{"compound": "H_O in a-GaZnO (Ga:Zn = 1:2)", "system": "charge +1, with H bonded to Ga at 1.71 Å, Ga at 1.74 Å, and 2.56 Å from the nearest O", "method": "r2SCAN", "remark": "a learned potential made the glass; this method's wavenumbers just missed their lab check", "highest harmonic wavenumber of H [1/cm]": 1557, "Bader charge of H [e]": -0.47}
{"compound": "H interstitial in 1:4:1 (In:Ga:Zn) amorphous In-Ga-Zn oxide", "system": "charge -1, with H bonded to Zn at 1.78 Å, In at 1.87 Å, and 2.52 Å from the nearest O", "method": "r2SCAN", "remark": "a learned potential made the glass; this method's wavenumbers just missed their lab check", "highest harmonic wavenumber of H [1/cm]": 1387, "Bader charge of H [e]": -0.44}